According to HSE06 hybrid DFT, BaSn2O3 [C2, no. 5] has a high-frequency dielectric constant of 4.78, a n of 2.19, a birefringence δ of 0.041, a normal-incidence reflectance below the band gap of 0.138 and an electronic polarisability of 17.0 Å³ per formula unit.